With r²SCAN + spin-orbit coupling, we obtain for LaCuSb2 (P4/nmm) (r2SCAN structure) (remark: without dispersion, so weakly bound layers or chains may lie too far apart) a ρ₀λ product along a (constant mean free path approximation) of 16.3 ×10⁻¹⁶ Ω m², a resistivity–mean free path product for transport along c, constant-λ approximation of 143 ×10⁻¹⁶ Ω m² and a constant-mean-free-path ρλ (harmonic mean over the three principal axes) of 23.2 ×10⁻¹⁶ Ω m².
Calculations on the gas-phase ion-pair formation e⁻ + AsH2(OMe) → AsH(OMe)⁺ + H⁻ + e⁻ with PBE0-D3(BJ)//ωB97X-D3(BJ) (remark: not checked against measurements) yield a thermodynamic threshold energy at 0 K of 10.29 eV.
Calculations on W substituting for Hf in ordered Hf0.5Zr0.5O2 (Cmmm) with HSE06 yield a nearest-neighbor W-O distance (charge state -1) of 2.11 angstrom and a W off-site displacement, q = -1 of 0.00 angstrom.
With RPBE//rev-vdW-DF2, we obtain for the reaction CHCHCHCC* → CCHCHCC* + H* on Mo/N-terminated β-Mo2N(001) (remark: not checked against measurements) a ΔE_rxn (species adsorbed separately) of 0.29 eV.
With PW6B95-D3(BJ)//ωB97X-D3(BJ), we obtain for the reactant complex of the gas-phase reaction Ru(C2H5)Cp(CO)2 + cyclo[OSiH2OSiH2OSiH2OSiH2] → Ru(OSiH2OSiH2OSiH2OSiH2CH2CH3)Cp(CO)2 (singlet; second reactant: a molecular model of a siloxane ring of four Si; surface modeled: silica) (remark: not checked against measurements) a 298 K enthalpy referenced to the isolated reactants of -31.3 kJ mol⁻¹.
Calculations on the gas-phase reaction GaCl2(OtBu) → GaCl2 + OtBu with r²SCAN-D4//PBE0-D3(BJ) (remark: not checked against measurements) yield a BDE_298 of 342.5 kJ mol⁻¹.
Calculations on cubic zirconium trialuminide with HSE06 (remark: not checked against measurements) yield a spin-summed Fermi surface area of 31.2 Å⁻², a ⟨v_F⟩ of 10.1 ×10⁵ m/s and a density of states at the Fermi level of 0.365 states/(eV atom).
Calculations on the jump of one solute Pd atom into a neighboring Mo vacancy in Mo (Im-3m) (2.73 Å jump with fractional vector 0.5, 0.5, 0.5) with PBEsol (remark: not checked against measurements) yield a migration barrier of 0.74 eV.
With harmonic transition-state theory on optB88-vdW//rev-vdW-DF2, we obtain for AlH2(N(CH3)2)(ads) → AlH(N(CH3)2)(ads) + H(ads) on NiAl(110) (Al/Ni-terminated) (remark: the same calculation in rev-vdW-DF2 missed its lab check on barriers) a log10(k_f/s⁻¹) at 200 °C of 12.1, a log10(k_f/s⁻¹) at 300 °C of 12.4, a log10(k_f/s⁻¹) at 400 °C of 12.6, a log10 k_b (s⁻¹ per site, unit coverages) at 300 °C of 11.8 and a base-10 logarithm of the reactive sticking coefficient at 300 °C of 0.0.
With r2SCAN, we obtain for an O atom (bonded to 3 In and 1 Ga; 3.40 Å from the defect) at an O vacancy holding one H (charge +1; as H on metal; the missing O was bonded to 1 In, 1 Ga and 2 Zn; nearest metals Zn at 1.6 Å, In at 2.2 Å, Zn at 2.6 Å, Ga at 3.1 Å and In at 3.4 Å) in amorphous InGaZnO4 generated with a cooling rate of 270 K/ps (remark: such values missed their lab check; a learned potential made the glass; includes a lasting rearrangement of the glass) a ¹⁷O C_Q of 2.63 MHz and a quadrupolar asymmetry of 0.79.
With r²SCAN+rVV10, we obtain for Zr-substituted wurtzite Al0.75Sc0.25N (cation-site fraction 6.25%) with compensating cation vacancies (cation-site fraction 2.08%) ((0001) film at 0% biaxial strain, one quasi-random Al32Sc12Zr3N48 cell) (remark: not checked against measurements) a v_L along c at constant D of 8.79 km s⁻¹.
With r²SCAN-D4//PBE0-D3(BJ), we obtain for the gas-phase reaction Si3H8 + HF → SiH(SiH3)2F + H2 a reaction enthalpy at 298 K of -100.4 kJ mol⁻¹.
With r2SCAN, we obtain for an O atom (bonded to 3 In; 3.55 Å from the defect) at interstitial H (charge -1; as H on metal; nearest metals In at 2.0 Å, In at 2.0 Å, In at 2.6 Å, In at 2.8 Å and In at 3.4 Å) in amorphous In2O3 (remark: not checked against measurements; a learned potential made the glass; usually not the lowest form at this charge; without the cell's charged background, about 0.2 eV higher per unit of positive charge; with the core hole its sign may differ) an initial-state O 1s binding energy relative to the average for oxygen in the defect-free film of -0.08 eV and a ΔE_B(O 1s, initial state) with respect to the same site in the defect-free cell of -0.22 eV.
Calculations on polar orthorhombic (space group No. 29) Hf0.5Zr0.5O2 co-substituted with Al (6.25% of cation sites) and Si (3.12% of cation sites) plus compensating O-site vacancies (1.56% of O sites) (stress-free, one quasi-random Zr15Hf14Al2SiO63 cell, lowest unconstrained path found for polarization reversal in 32 formula units) with PBEsol (remark: not checked against measurements; the polar phase is strongly distorted) yield a polarization reversal barrier of 20.9 meV per formula unit.
Calculations on the reaction SiCl2OH* → SiCl2* + OH* on Si-terminated tetragonal WSi2(112) with optB88-vdW//rev-vdW-DF2 (remark: not checked against measurements) yield a ΔE_rxn (species adsorbed separately) of -0.22 eV.
With r2SCAN, we obtain for an O vacancy holding two H in amorphous In-Ga-Zn oxide (In:Ga:Zn = 2:3:1) (mean over sites) (remark: a learned potential made the glass; not checked against measurements; the RPA puts such levels lower in energy) a (0/2+) transition level below the conduction band of -0.68 eV and a (+2/0) charge transition level below the conduction band minimum, after any downhill hop in each charge state of -0.65 eV.
With HSE06 on r²SCAN geometries, we obtain for an O atom (bonded to 1 In and 2 Ga; 3.95 Å from the defect) at interstitial H (charge -1; as H on metal; nearest metals In at 1.8 Å, In at 2.1 Å, Zn at 2.6 Å, Ga at 3.1 Å and In at 3.2 Å) in amorphous In-Ga-Zn-O (In:Ga:Zn = 3:1:2) (remark: such values missed their lab check; a learned potential made the glass; usually not the lowest form at this charge) a ¹⁷O C_Q of 5.18 MHz.
With transition-state theory on rev-vdW-DF2//r²SCAN+rVV10, we obtain for the reaction O-[C4H12NSi]* + MoO2Cl2 → O-MoO2Cl* + [C4H12NSi]Cl at a full inhibitor layer of bis(dimethylamino)dimethylsilane (bound by SiMe2(NMe2)2 + H* → SiC4H12N* + C2H7N; 3.1 per nm²), less one molecule per cell, on OH-terminated amorphous Ta2O5 (4.7 OH nm⁻²) (1.27 nm² cell, gas at 10 Pa) (remark: not checked against measurements; one patch of a glass that a learned potential made; the slab has a lower form; with estimated vibrations) a log10 of the surface reaction rate constant relative to the adsorbed state, k in s⁻¹, T = 400 °C of 0.8.
Calculations on Rh5 Ti3 (Pbam) (r2SCAN structure, axes c < a < b) with PBEsol + Boltzmann transport with a constant relaxation time (remark: the same calculation in r2SCAN missed its lab check on Hall coefficients for a constant mean free path) yield an ordinary low-field Hall coefficient R_H for B ∥ a at 295 K (negative for electrons) of 4.92 ×10⁻¹⁰ m³/C, a weak-field ordinary Hall coefficient at 295 K with the magnetic field along the b axis of 2.76 ×10⁻¹⁰ m³/C, a normal Hall coefficient at 295 K in a weak magnetic field parallel to c (negative for n-type conduction) of 6.20 ×10⁻¹⁰ m³/C and an orientation-averaged normal Hall coefficient at 295 K (low field, negative for n-type conduction) of 4.62 ×10⁻¹⁰ m³/C.
Calculations on (Al, Ta) co-doped monoclinic HfO2 (P21/c) with 6.25% Al and 6.25% Ta on the cation sites (stress-free, one quasi-random Hf28Al2Ta2O64 cell) with HSE06 on r²SCAN+rVV10 geometries (remark: not checked against measurements) yield a calculated band-gap energy (counting any defect levels) of 5.22 eV.
With LDA on r²SCAN+rVV10 geometries, we obtain for a free-standing (101) film of 6 cation layers cut from polar orthorhombic (Pmn21) HfO2 (indexed on a 3.4 × 5.1 × 3.8 Å cell, 1×2 cell, with 1 × (O²⁻ added on the positive face and O²⁻ taken off on the negative face) per 52 Å² cell) (remark: not checked against measurements) a parent bulk phase energy with the monoclinic (P21/c) bulk set to zero of 101.0 meV per cation.
With r2SCAN, we obtain for P substituting for Al in alpha-aluminum oxide (R-3c) (in its lowest form at each charge) (remark: not checked against measurements) a relaxation volume ΔV_rel of the +2 charge state, Fermi energy at the valence band edge of -1.6 Å^3, a relaxation volume of the defect with charge +2, electron chemical potential at the CBM of 14.3 Å^3, a formation energy shift per percent of tensile biaxial (001) strain, q = +2, at E_F = E_V of 219 meV/% and a formation energy strain slope, uniaxial tension ∥ [100], q = +2, E_F − E_VBM = 0 of 77 meV/%.
With rev-vdW-DF2, we obtain for the surface reaction Ni(CH2CHCH2)2(ads) + H(ads) → Ni(CH2CHCH2)(ads) + CH3CHCH2(ads) on Ni/Si-terminated NiSi(111) (remark: a much lower path may exist) a Ni-C bond length in the transition state (breaking bond) of 2.15 angstrom, a carbon-hydrogen distance in the activated complex (bond being formed) of 1.85 angstrom, a rigid-slab imaginary frequency at the first-order saddle point, given as a positive number of 146 cm^-1, a Bader charge on the adsorbate in the transition state (net) of -0.89 e and a ZPE(TS) − ZPE(reactant state) of -0.06 eV.
With rev-vdW-DF2, we obtain for loss of one Cl atom from adsorbed Ti(CH3)Cl to the surface, forming Ti(CH3)* and Cl*, on Al-terminated Al3Ti(110) (remark: this method missed its lab check; the program warned about an electronic state) an activation energy from the adsorbed reactant of 1.12 eV.